{"formula": "TaIr3", "sg": "R-3m", "case": "Nb substituting for Ta (site 1 of 2), 1 in 12", "xc": "v2-sregTM", "electronic density of states near the Fermi level (within about 0.4 eV) [states/eV per atom]": 0.401}
{"formula": "tetragonal Mg4Ag4BiSb3", "sg": "I4mm, no. 107", "xc": "DFT (PBEsol)", "electronic density of states near the Fermi level (within about 0.4 eV) [states/eV per atom]": 0.189, "maximum zone-centre phonon frequency ω_max of the modelled cell [cm-1]": 216.1, "ΔE_mix vs. P4/nmm MgAgBi and P4/nmm MgAgSb [meV per atom]": 4.213}
{"formula": "Hf2MnPd9", "sg": "P4/mmm", "case": "neutral Mn-on-Hf antisite, 24-atom cell", "xc": "DFT (PBEsol)", "electronic density of states near the Fermi level (within about 0.4 eV) [states/eV per atom]": 0.673, "spin polarisation of the electronic states near the Fermi level [%]": 15.94, "cell spin magnetic moment [μ_B]": 12.34, "largest on-site spin moment [μ_B]": 3.955}
{"formula": "Sc3Ni2In4", "sg": "P-6", "case": "Pb substituting for In (11-fold site), 1 in 12", "xc": "DFT (PBEsol)", "electronic density of states near the Fermi level (within about 0.4 eV) [states/eV per atom]": 0.422}
{"formula": "rhombohedral Sc4IrNi2Cu", "sg": "R-3m, no. 166", "xc": "HSE06 hybrid DFT", "electronic density of states near the Fermi level (within about 0.4 eV) [states/eV per atom]": 0.436}
{"formula": "TiMoNi4Si9", "sg": "Cm", "case": "neutral Ni vacancy (site 4 of 4), 45-atom cell", "xc": "DFT-LDA", "electronic density of states near the Fermi level (within about 0.4 eV) [states/eV per atom]": 0.439}
{"formula": "trigonal TiMo3S4Se4", "sg": "P3m1, no. 156", "case": "Cl_S (site 1 of 4), 1 in every 16 substituted", "xc": "GFN1-xTB (tight binding)", "remark": "doubtful: it relaxed to a cell whose proportions differ from the given one's by over 8%", "electronic density of states near the Fermi level (within about 0.4 eV) [states/eV per atom]": 0.322}
{"formula": "AuSb2F12", "sg": "P-1", "case": "neutral F vacancy (site 2 of 6), 30-atom cell", "xc": "rVV10", "remark": "doubtful: a label or description may not fit the structure that was computed", "electronic density of states near the Fermi level (within about 0.4 eV) [states/eV per atom]": 0.209}